Simulation summary

r2SCAN predicts that Ti7Pt3 (C2/m, no. 12) has a largest local moment of 0.62 Bohr magnetons, a saturation magnetization of 0.00 T and a magnitude of the spin polarization at the Fermi level of 0.00 %.
r2SCAN predicts that Ni6AlGe (P4/mmm, no. 123) has a cell volume per atom of 11.0 Å³/atom.
HSE06 predicts that CaLaMgTaO6 (Pc, no. 7) has a theoretical band gap E_g of 5.89 eV.
r2SCAN+rVV10 gives Na2ReBr6 (P-31m) a shear modulus of 6 GPa and an elastic modulus of 14 GPa.
G₀W₀@r2SCAN, with spin-orbit coupling where it matters, averaged at 300 K, over all directions gives Zn5In2Te8 (I-4m2, no. 119) (start: r²SCAN, carriers: electrons) a G0W0 avg. electron mass m* of 0.19 m_e.
a learned potential, harmonic, on a structure that the potential relaxed and DFT didn't predicts that Sc12Al11SbN24 (Pm) has a frequency of the softest zone-centre optic mode with a machine-learning interatomic potential (negative when imaginary) of -100 1/cm, a highest Γ-point phonon frequency without LO-TO splitting (machine-learning potential) of 798 1/cm, a lowest cell-doubling zone-boundary phonon frequency (MLIP, imaginary modes shown as negative) of -124 1/cm, a most negative phonon frequency (MLIP, 0 if no imaginary modes) of -124 1/cm and a MLIP maximum phonon frequency of 863 1/cm.
r2SCAN+rVV10 predicts that SrRh4Bi12 (Im-3) has a shear modulus of 36 GPa and an elastic modulus of 95 GPa.
r2SCAN gives Ba2WO3F4 (Cc, no. 9) a magnetization M of 0.00 Bohr magnetons per atom.
r2SCAN+rVV10 predicts that Sr3RhZn3 (C2/m) has a surface energy for the energetically favored orientation and termination of 0.49 J/m².
r2SCAN+rVV10 gives V3GaC (Cmcm) a cell volume per atom of 11.9 Å³/atom.
r2SCAN gives Sr2Pt2Cd (101) (Immm, no. 71) a workfunction of 2.73 eV.
r2SCAN gives a neutral Fe-site vacancy in Fe3Pd4Cu (P4/mmm, no. 123) (Fe-rich chemical potentials) a defect formation enthalpy ΔH_f of 1.23 eV.
r2SCAN gives ScTaN2 (10-10) (P63/mmc, no. 194) a surface energy per unit area of 2.42 J/m².
HSE06 gives Lu7Y8InO16(O2)8 (Cm, no. 8) a theoretical band gap E_g of 5.31 eV.
r2SCAN predicts that the (114) surface of TmCu2Si2 (I4/mmm) has a workfunction of 4.15 eV.
r2SCAN predicts that Th2Si3 (Imm2, no. 44) has a bulk modulus K of 98 GPa.
HSE06 predicts that copper(I) tetracyanoborate (P-43m, no. 215) has a theoretical smallest direct band-gap energy E_g,dir of 4.95 eV, a calculated density of 1.84 g/cm³ and a formation energy with respect to competing phases of 510 meV/atom. Experiment gives it a density of 1.849 g/cm³ (from X-ray cell).
the study of doping limits (r2SCAN, against HSE06's band edges) gives hafnia (Pca21, no. 29) a CBM energy minus n-type Fermi-level pinning energy of 0.37 eV and a p-type doping limit above the VBM of 0.96 eV.
r2SCAN predicts that Y2ZrO5 (P21/c, no. 14) has an ion-clamped dielectric constant (r²SCAN) of 4.21.
r2SCAN gives the (10-12) surface of AlB2-type TiB2 (P6/mmm) a surface energy per unit area of 3.91 J/m².
r2SCAN+rVV10 predicts that the (010) surface of TlBrCl (Fmm2) has a surface energy per unit area of 0.12 J/m².
GW (G₀W₀@HSE06) gives Pr17Dy6SbO36 (P1, no. 1) (start: HSE06) (remark: 4f levels left out) a theoretical band gap E_g of 5.33 eV.
LDA gives ScNbP (Pnma) a bulk modulus K of 160 GPa.
the study of doping limits (r2SCAN, against HSE06's band edges) gives BeB2C2 (Pmmn) a CBM energy minus n-type Fermi-level pinning energy of -1.485 eV and a p-type doping limit above the VBM of 0.43 eV.
r2SCAN gives ScHf36Si17C18 (P-6m2, no. 187) a cell volume per atom of 15.6 Å³/atom.
r2SCAN gives Ag16Cu8NiO4(PO4)7 (P1) a formation energy from the elements of -1.14 eV atom⁻¹.
r2SCAN+rVV10 gives Ti3GeO8 (C222, no. 21) a magnetization M of 0.00 Bohr magnetons per atom.
r2SCAN gives a neutral Br-site vacancy in Ca2AsBr (R-3m, no. 166) (Br-rich chemical potentials) a defect formation enthalpy ΔH_f of 4.29 eV.
r2SCAN predicts that TiNb3O6 (R-3, no. 148) has a mean longitudinal optical phonon energy ħω_LO of 66 meV.
derived from a search for surface states (r2SCAN) gives olivine-type Cd2GeO4 (Pnma) (remark: may differ on a face or cut of like energy) a surface-to-bulk band gap ratio (semilocal DFT) of 95 %.
r2SCAN predicts that HfW23N48 (C222, no. 21) has a calculated density of 5.57 g/cm³, a formation energy with respect to competing phases of 233 meV/atom, a cohesion energy of 6.11 eV atom⁻¹ and a DOS at the Fermi level of 0.23 per eV per atom.
a search for hops corrected in HSE06 (with a learned potential, which alone relaxed some or all structures) gives CoSn(BO3)2 (R-3, no. 148) (ion: Cu, by: interstitial, directions: 1) (remark: here with no correction for the supercell's size) a HSE06 migration barrier of interstitial Cu along the lowest-energy path of 0.547 eV.